Simulation summary

We ran r2SCAN on r2SCAN+rVV10 geometries on a C atom (in C8H20N2OTa; bonded to 3 H and C; C-C 1.52 Å; one of 2 alike) of the adsorbed product of the step O-Ta(NtBu)(NEt2)2* + H2O → O-Ta(NtBu)(NEt2)(OH)* + HNEt2 (earlier: Ta(NtBu)(NEt2)3 binds at O-H and loses NEt2 as HNEt2) on hydroxylated monoclinic HfO2(-111), with 2.3 terminal OH and 2.3 bridging OH per nm² (coverage 0.76 per nm²) (remark: the product may have lower forms) and found that its Bader charge of C (ground state) is 0.01 e, its Bader charge of C (with the core hole, counting its charge) is -1.09 e, its adsorbate's gain of Bader electrons with the core hole (which overstates the charge transfer) is 0.13 and its range of the initial-state C 1s shifts over the like atoms (highest less lowest) is 0.20 eV.
We ran r2SCAN on r2SCAN+rVV10 geometries on a C atom (bonded to 3 H and C) of intact adsorbed BuSH on clean Co(0001) (coverage 1.19 per nm²) (remark: at best metastable, as a reacted form is lower; the hole is probably overscreened in this small cell) and found that its Bader charge of C (with the core hole, counting its charge) is -1.10 e and its adsorbate's gain of Bader electrons with the core hole (which overstates the charge transfer) is 0.40.
When a C atom (in C6H16HfN2; bonded to 3 H and N; one of 2 alike) of the adsorbed product of the step O-H* + O-Hf(NEtMe)3* → (O)2Hf(NEtMe)2* + HNEtMe (earlier: Hf(NEtMe)4 binds at O-H and loses NEtMe as HNEtMe) on amorphous InGaZnO4 surface at a coverage of 6.9 OH per nm² (coverage 0.86 per nm²) is calculated with r2SCAN on r2SCAN+rVV10 geometries (remark: one small patch, and a learned potential made the glass; the surface is metastable, as it has a lower form; the product may have lower forms), the Bader charge of C (ground state) is 0.47 e, the Bader charge of C (with the core hole, counting its charge) is -0.73 e, the adsorbate's gain of Bader electrons with the core hole (which overstates the charge transfer) is 0.17 and the range of the initial-state C 1s shifts over the like atoms (highest less lowest) is 0.30 eV.
When a C atom (in C4H13N2Si; bonded to 3 H and N; one of 4 alike) of the adsorbed product of the step O-H* + SiH(NMe2)3 → O-SiH(NMe2)2* + HNMe2 on wurtzite ZnO(10-10) hydroxylated to 3.0 terminal and 3.0 bridging OH plus 3.0 adsorbed H2O per nm² (coverage 0.75 per nm²) is calculated with r2SCAN on r2SCAN+rVV10 geometries (remark: the product may have lower forms), the Bader charge of C (ground state) is 0.47 e, the Bader charge of C (with the core hole, counting its charge) is -0.73 e, the adsorbate's gain of Bader electrons with the core hole (which overstates the charge transfer) is 0.08 and the range of the initial-state C 1s shifts over the like atoms (highest less lowest) is 0.21 eV.
When a C atom (bonded to 3 H and C) of intact adsorbed EtOH on clean amorphous Al2O3 (coverage 0.90 per nm²) is calculated with r2SCAN on r2SCAN+rVV10 geometries (remark: one small patch, and a learned potential made the glass; at best metastable, as a reacted form is lower), the Bader charge of C (ground state) is 0.01 e, the Bader charge of C (with the core hole, counting its charge) is -1.12 e and the adsorbate's gain of Bader electrons with the core hole (which overstates the charge transfer) is 0.07.
When a C atom (in CH2Zn; bonded to 2 H and Zn) of the adsorbed product of the step O-ZnMe* + H → O-Zn(CH2)* + H2 (earlier: ZnMe2 binds at O-H and loses Me as CH4) on α-cristobalite SiO2(101) surface with 4.9 single silanol groups per nm² (coverage 0.61 per nm²) is calculated with r2SCAN on r2SCAN+rVV10 geometries (remark: the product may have lower forms), the Bader charge of C (ground state) is -0.47 e and the local spin moment of C (ground state) is 0.46 μB.